{"formula": "NaRuO3", "sg": "R-3c", "xc": "DFT (r2SCAN)", "largest local moment [μ_B]": 1.29, "μ_0M_s [T]": 0.00, "ferromagnetic stabilization energy relative to the lowest competing magnetic order [meV per magnetic atom]": -171}
{"formula": "BiAlO3", "sg": "Cm", "xc": "an optimally tuned hybrid with spin-orbit coupling", "theoretical band gap [eV]": 3.21}
{"formula": "Ba2SiO4", "sg": "I-42m, tetragonal", "xc": "hybrid DFT (HSE06)", "magnetic moment [μ_B/atom]": 0.00}
{"formula": "Tl3TaS4", "sg": "I-43m, cubic", "xc": "DFT (r2SCAN)", "magnetic moment [μ_B/atom]": 0.00}
{"formula": "SrReO3", "sg": "Imma", "xc": "DFT (r2SCAN)", "atomic volume [Å3/atom]": 12.5}
{"formula": "PtAu", "sg": "R3m, rhombohedral", "xc": "DFT (r2SCAN)", "formation energy from the elements [eV per atom]": 0.03}
{"formula": "Sr2CuIrO6", "sg": "I4/m, tetragonal", "xc": "DFT (r2SCAN)", "density [g cm⁻³]": 7.16, "total DOS at the Fermi energy [per eV per atom]": 0.16}
{"formula": "NiSnO2(OH)2", "sg": "P2_1, monoclinic", "xc": "hybrid DFT (HSE06)", "theoretical E_g (direct) [eV]": 3.46}